Calculated properties

Calculations on a short-circuited RhAl(110)/Hf₀.₅Zr₀.₅O₂(001)/RhAl(110) capacitor with a ferroelectric Pca2_1 film (8 cation layers thick, ordered alloy, CsCl-type RhAl strained to match the film, abrupt interfaces, single domain, polarization relative to cubic fluorite) with LDA on r2SCAN+rVV10 geometries (remark: not checked against measurements) yield an out-of-plane electric field in the film (negative if it opposes the polarization) of 3.8 MV/cm.
Calculations on a shorted Hf₀.₅Zr₀.₅O₂-based FeCAP (Pca21 phase, (111) orientation) with Ir(111) electrodes (6 cation planes thick, ordered alloy, fcc Ir strained to fit the film, abrupt single-domain model, polarization counted from cubic fluorite, with 1 O added for each outermost cation at its top interface, polarized toward the top interface) with r2SCAN+rVV10 (remark: not checked against measurements) yield an out-of-plane electric field in the film (negative if it opposes the polarization) of 6.5 MV/cm.
Calculations on a short-circuited V(110)/Hf₀.₅Zr₀.₅O₂(001)/V(110) capacitor with a polar Pca2_1 film (monodomain ferroelectric 8 cation layers thick, bcc V strained to be commensurate with it, ordered cation sublattice, sharp interfaces, zero of polarization at cubic fluorite) with PBEsol on r2SCAN+rVV10 geometries (remark: not checked against measurements) yield an out-of-plane electric field in the film (negative if it opposes the polarization) of -2.0 MV/cm.
Calculations on a hexagonal wurtzite Ga₀.₆₇Sc₀.₃₃N(0001) slab between the Ru-terminated (001) surfaces of two RuAl electrodes shorted together (8 cation planes thick, ordered alloy with zigzag chains of the rarer cation, CsCl-type RuAl strained to fit the film, single domain) with PBEsol on r2SCAN+rVV10 geometries (remark: not checked against measurements; an interface reacted) yield an out-of-plane electric field in the film (negative if it opposes the polarization) of -2.9 MV/cm.